Task: estimate the DFT (PBEsol) result for Co6HfGe6 [P6/mmm] (+1.6% biaxial strain in the (10-10) plane).
Answer: mean density of states in a window of roughly ±0.4 eV centred on EF 0.744 states/eV per atom, energy relative to the unstrained structure 8.307 meV per atom and mean in-plane stress σ∥ (positive = tensile) 6.344 GPa

Q: What does PBEsol+SOC give for GaIn5Co8Cu2 [I4/mmm]?
A: The mean density of states in a window of roughly ±0.4 eV centred on EF is 1.046 states/eV per atom, the highest spin magnetic moment among all atomic sites is 1.106 Bohr magnetons and the maximum absolute local orbital moment is 0.108 Bohr magnetons.

Q: What does r2SCAN meta-GGA give for IrTi [Pmma]?
A: The mean density of states in a window of roughly ±0.4 eV centred on EF is 0.762 states/eV per atom.

Task: estimate the HSEsol+SOC result for InNiSr [Pnma] (on the lattice of SrPtIn).
Answer: mean density of states in a window of roughly ±0.4 eV centred on EF 0.516 states/eV per atom